Computed values

rev-vdW-DF2 run on CH4 adsorbed on Si-terminated MnP-type RhSi(011) (axes b < a < c) precovered with 8.8 CH3 per nm², 1.58 nm² cell (remark: the layer rearranges into a lower form than its reference; the search may have missed a lower arrangement of the layer) finished: C-H bond length within the adsorbate = 1.10 Å